Task: estimate the rev-vdW-DF2 result for the reaction NH3* + Br* → NH2* + HBr* on Si-terminated Mo5Si3(110) (remark: not checked against measurements).
Answer: ΔE_rxn (species adsorbed separately) 1.16 eV